Calculated properties

Calculations on tetragonal MnIr2Ga (P4/mmm) with r2SCAN+rVV10 (remark: doubtful: it includes the strain energy of another functional's geometry) yield a ΔEf of -0.5 eV atom⁻¹.
Calculations on InScAl3N5 (R3m) with GGA-PBEsol yield a ΔEf of -1.1 eV atom⁻¹.
With r2SCAN+D3(BJ)-ATM, we obtain for monoclinic ZrSnBr8 (P2) a ΔEf of -1.4 eV atom⁻¹.
With LDA, we obtain for monoclinic ordered SiTe0.5S1.5 (C2) a ΔEf of -0.5 eV atom⁻¹.
Calculations on Ga4Al2PSb5 (P3m1) with GGA-PBEsol yield a ΔEf of -0.1 eV atom⁻¹.
Calculations on tetragonal Cu4AgAl5 (P4/mmm) with GGA-PBEsol yield a ΔEf of -0.1 eV atom⁻¹.
With PET-OMat-S+D3(BJ) (machine-learned potential), we obtain for Ac2SH4 (R-3m) a ΔEf of -1.1 eV atom⁻¹.
With r²SCAN, we obtain for cubic CaCuAgIn (F-43m) a ΔEf of -0.2 eV atom⁻¹.